HISS run on BaMgBiH (P3m1), (11-20) surface, 9.6 Å film finished: computed electronic band gap = 2.18 eV
DFT-HSE06 run on CaMgZn₂Al (I-4m2) finished: computed electronic band gap = 0.00 eV
PBEsol+DMFT run on Hf2ZrTi3Sn3 (Amm2) finished: computed electronic band gap = 0.00 eV
r²SCAN+D3(BJ)+SOC run on YSc₂Hf₃N₆ (C2/m) finished: computed electronic band gap = 0.00 eV
DFT-HSE06 run on In3S4 (Fd-3m) finished: computed electronic band gap = 0.00 eV
DFT-r2SCAN run on α-V₂O₅(1 0 0) slab, 5.3 Å thin film finished: computed electronic band gap = 2.82 eV [experiment: bulk V2O5 (Pmmn): band gap = 2.4 eV]
DFT-HSE06 run on Co₃PtPd₂, film with its surfaces parallel to the (100) planes, ~11 Å thick, indexed on the ordered crystal's axes, outermost Pd replaced by Cu finished: computed electronic band gap = 0.00 eV
DFT-r2SCAN run on Ti₂Au₂C(10-11) slab (R-3m), 5.2 Å thin film finished: computed electronic band gap = 0.00 eV
HISS run on Ti₇Ni₆(10-11) slab (R-3m), 8.2 Å thin film finished: computed electronic band gap = 0.00 eV
DFT-HSE06 run on VW₃CN₃(11-20) slab (P3m1), 5.7 Å thin film finished: computed electronic band gap = 0.00 eV
HISS run on Ta₃IrRh₂ (P4/mmm) finished: computed electronic band gap = 0.00 eV
DFT-HSE06 run on IrCo(0001) slab (R-3m), 8.3 Å thin film finished: computed electronic band gap = 0.00 eV